rev-vdW-DF2 run on surface decomposition of SiFN(CH₃)₂* to SiN(CH₃)₂* + F* on the Si termination of Mo₅Si₃(110) finished: TS Si···F distance (bond cleavage) = 2.05 Å, magnitude of the TS imaginary frequency with the slab atoms held fixed = 86 cm^-1, net Bader charge of the adsorbate at the transition state = -0.53 e, ZPVE correction to the forward barrier height = -0.03 eV